Simulation summary

PBEsol on r²SCAN geometries run on interstitial Ag in organosilicate glass (SiCOH) with a methyl-to-Si ratio of 1, q = +1, EF = Eg/2 above the VBM, average of the lowest-energy sites of all cells (remark: not checked against measurements; the glass is a bond-switching model) finished: E_sol (ref. bulk Ag) = 2.47 eV, dissolution energy with respect to a free Ag atom = -0.62 eV
HSE06 on r²SCAN geometries run on a-InGaZnO (In:Ga:Zn = 1:1:4), Zn atom (bonded to 4 O at 1.92 to 2.05 Å), defect-free, melt-quenched sample 6 (remark: such values missed their lab check; a learned potential made the glass) finished: ⁶⁷Zn quadrupole coupling C_Q (eQV_zz/h) = 20.7 MHz
PBEsol (partly with r²SCAN force constants) + T-matrix and Boltzmann transport run on beta-silicon nitride, Cd_Si, defects of charge -2 at 1 × 10²⁰ cm⁻³, no scattering by free electrons or holes (remark: the same calculation in r2SCAN missed its lab check on dopants that give free carriers; the defect's scattering is probably a little low; this method makes the pure crystal's conductivity far too high) finished: defect contribution to the mean phonon scattering rate at 2 THz = 34 ns⁻¹, defect contribution to the mean phonon scattering rate at 3 THz = 350 ns⁻¹, defect contribution to the mean phonon scattering rate at 4 THz = 220 ns⁻¹, defect contribution to the mean phonon scattering rate at 6 THz = 210 ns⁻¹, defect contribution to the mean phonon scattering rate at 8 THz = 190 ns⁻¹, defect contribution to the mean phonon scattering rate at 12 THz = 150 ns⁻¹
HSE06+D3(BJ)//r²SCAN+rVV10 run on Fe2 adsorbed on single-layer 1T-SnS2, best structure found, including reacted configurations (remark: the same calculation in r2SCAN+rVV10 missed its lab check; an atom lies within the surface; it reacts with the surface, and a lower structure may well be missing; its magnetic state differs between methods) finished: binding energy per atom relative to isolated adatoms (positive = bound) = 0.15 eV, energy released per atom on forming the adsorbed cluster from free gas-phase atoms (positive if exothermic) = 3.02 eV
PBEsol ΔSCF on r²SCAN+rVV10 geometries run on AlN(0001) with 0.75 F per top-layer Al atom, surface Al atom (bonded to 3 N, and to Cl of the adsorbate; 1.7 Å below the adsorbate-free surface's top heavy atom; one of 2 alike) beside intact adsorbed AlCl3, surface concentration Γ = 1.00 nm⁻² (remark: its lab check passed, but had no case like this; the slab has an unscreened polarization field; partly dissociated, with a bond stretched by over 18%; the slab's own field lowers the top's lines by roughly 0.55 eV against the substrate's; at best metastable, as a reacted form is lower; a bond of the surface opens) finished: Al 2p3/2 chemical shift referenced to the substrate's own Al 2p3/2 line = 0.14 eV
LC-ωPBE-D3(BJ)/SMD//B3LYP-D4 with no outer waters run on aqueous conversion of [Ti(C2O4)3]²⁻ (distorted octahedral, singlet, ligand bound by 6 carboxyl O) to [Ti(C2O4)3(H2O)]²⁻ (capped octahedral, singlet, ligand bound by 6 carboxyl O), balanced by liquid water; ligand, in any protonation state: oxalate (remark: not checked against measurements) finished: standard Gibbs free energy change at 25 °C = 35.5 kJ mol⁻¹
HSE06 run on m-zirconia, N_O, O site in a shell of 3 Zr, mean radius 2.09 Å, charge states 0 and -1 with net moments of 1 μB and 0 μB respectively, the -1 state being metastable (remark: one charge is never the lowest (negative U)) finished: (0/1-) defect level above the top of the valence band = 2.05 eV, (0/1-) defect level below the bottom of the conduction band = 3.24 eV
G0W0@ωB97X-D3(BJ)//ωB97X-D3(BJ) run on gaseous SiH3(Me-amd), name: (N,N'-dimethylacetamidinato)silane finished: binding energy of occupied level 1 counted down from the HOMO, degenerate levels counted once = 8.5 eV, binding energy of occupied level 2 counted down from the HOMO, degenerate levels counted once = 9.4 eV, binding energy of occupied level 3 counted down from the HOMO, degenerate levels counted once = 11.3 eV, binding energy of occupied level 4 counted down from the HOMO, degenerate levels counted once = 11.8 eV, binding energy of occupied level 5 counted down from the HOMO, degenerate levels counted once = 12.7 eV, binding energy of occupied level 6 counted down from the HOMO, degenerate levels counted once = 12.7 eV